DFT results

DFT (LDA) predicts that Cu incorporated on the Fe sublattice (next to 8 Co) in tetragonal NiCo₄Fe₅ in P4/mmm, no. 123 (Cu doping level: 20%) has a DOS within ~0.4 eV of EF of 1.001 states/eV per atom, a spin polarization around the Fermi energy of -44.98 %, a total spin magnetic moment of the cell of 17.3 Bohr magnetons and a maximum spin magnetic moment on a single atom of 2.592 Bohr magnetons. DFT (PBE) predicts that Sb incorporated on the Si sublattice in orthorhombic Pt₂GeSi in Pmc2₁, no. 26 (with 12.5% antimony and +1% equibiaxial strain parallel to (001) in the ordered crystal's frame) has a DOS within ~0.4 eV of EF of 0.290 states/eV per atom. TPSS gives P substituting for Sn (site 1 of 2) in Sn in P63/mmc (3.12% P) a DOS within ~0.4 eV of EF of 0.153 states/eV per atom. DFT (PBE) predicts that orthorhombic W₃TaSi₈ in Pmmm, no. 47 has a DOS within ~0.4 eV of EF of 0.214 states/eV per atom. AM05 predicts that tetragonal Sn₂VNb₅ in P4̄m2, no. 115 (remark: doubtful) has a DOS within ~0.4 eV of EF of 1.103 states/eV per atom. DFT (PBE) predicts that a neutral Si-on-Sn antisite defect (next to 1 Si and 3 Sn) in triclinic Sn₃Si₅ in P1, no. 1 (simulation box of 32 atoms) has a DOS within ~0.4 eV of EF of 0.131 states/eV per atom. SCAN predicts that C16 CuAl₂ has a DOS within ~0.4 eV of EF of 0.334 states/eV per atom. DFT (PBE) gives the neutral H interstitial in trigonal Ti₂ZrN₃ in P3̄m1, no. 164 (simulation box of 24 atoms) a DOS within ~0.4 eV of EF of 0.378 states/eV per atom.